Computed values

r2SCAN meta-GGA predicts that NiBa₂Te₂F₂ (P4̄m2, No. 115) has a Bader volume averaged over Ba sites of 25.2 Å^3, a Bader volume averaged over Ni sites of 15.4 Å^3, a Bader volume averaged over Te sites of 39.2 Å^3 and a Bader volume averaged over F sites of 15.3 Å^3.
r2SCAN meta-GGA predicts that CrFe₄ intermetallic (Fmmm, No. 69) has a reflectivity (450 nm) of 55 %, a reflectivity (550 nm) of 57 %, a reflectivity (633 nm) of 58 % and a reflectivity (650 nm) of 59 %.
r2SCAN+rVV10 predicts that CaNpCl6 (C2/m) has a calculated direct band gap of 1.75 eV and a calculated band gap including spin-orbit coupling of 1.63 eV.
r2SCAN meta-GGA predicts that CeAg2UO2Se2 (P4mm) has a plasma energy ħω_p of 1.13 eV, an RMS Fermi velocity of 2.07 ×10⁵ m/s, a ρ_0λ product of 88.6 ×10⁻¹⁶ Ω m², a min. plasma freq. of 0.79 eV, a Drude plasma energy (maximum over directions) of 1.26 eV and an electrical resistivity times electron mean free path (ρ·λ) for transport along the best axis of 68.4 ×10⁻¹⁶ Ω m².